First-principles data

compound; space group; method; remark; heat of formation [eV atom⁻¹]; experiment
Zr₂Pt₂GaSb (zirconium platinum gallium antimonide); No. 122; PET-OMat-S (machine-learned potential); -; -1.00; -
Hf3LiAl2; P4/mmm; HSE06 hybrid DFT; -; -0.10; -
Pt₃S₂Se₂Te₂; No. 156; HSE06+D3(BJ); doubtful: it relaxed to a cell whose proportions differ from the given one's by over 8%; -0.45; -
NaAlPH; No. 186; DFT (PBEsol); -; -0.46; -
Ba₂La₂NaAgS₆; No. 38; PET-OMat-S (machine-learned potential); -; -1.75; -
intermetallic In₃Sn₂; No. 164; MACE-MPA-0 (machine-learned potential); -; 0.04; -
MgSiO3; Ibam; DFT (PBEsol); -; -2.82; MgSiO3 (enstatite, Pbca): formation enthalpy -1549 kJ/mol (298 K)
TiHfPtSe₆ (titanium hafnium platinum selenide); No. 149; r2SCAN meta-GGA; doubtful: it includes the strain energy of another functional's geometry; -1.04; -